{"compound": "Ni3S2", "space_group": "R32", "system": "(0001) surface, 7.0 Å film", "method": "DFT-LDA", "density of states within about 0.2 eV of the Fermi level [states/eV per atom]": 1.099}
{"compound": "tetragonal VCr4Al", "space_group": "P4/mmm", "method": "SevenNet-l3i5 (machine-learned potential)", "lowest optical phonon at the zone centre (negative if imaginary) [cm⁻¹]": 103.9}
{"compound": "trigonal Hf3Co2Zn3", "space_group": "P31m", "system": "substitutional Ni on the Co site (Ni_Co), substitution level 1/6", "method": "r2SCAN meta-GGA", "substitution energy [eV]": -0.39}
{"compound": "wurtzite GaN", "space_group": "P6_3mc", "method": "HSE06 hybrid DFT", "calculated widest gap near the Fermi level [eV]": 3.241, "calculated gap between filled and empty levels [eV]": 3.241, "experiment": "band gap = 3.5 eV (hexagonal, 0 K)"}
{"compound": "tetragonal Sr2BiF2", "space_group": "I4/mmm", "system": "(101)-oriented surface, thickness t = 15.5 Å", "method": "HSE06 hybrid DFT", "remark": "doubtful", "work function [eV]": 2.01}
{"compound": "orthorhombic Sr2Au2Al", "space_group": "Fdd2", "system": "neutral Al-on-Au antisite (Al_Au), supercell size: 30 atoms, reference: pure elements", "method": "HSE06 hybrid DFT", "remark": "doubtful: it includes the strain energy of another functional's geometry", "formation energy [eV]": 1.09}
{"compound": "monoclinic FeCo6Pd2", "space_group": "C2/m", "method": "r2SCAN meta-GGA", "calculated band gap [eV]": 0.00}
{"compound": "orthorhombic Fe6CoPt", "space_group": "Pmmm", "system": "substitutional Ag on the Pt site (Ag_Pt), substitution level 1/4", "method": "GGA-PBEsol", "substitution energy [eV]": 1.50}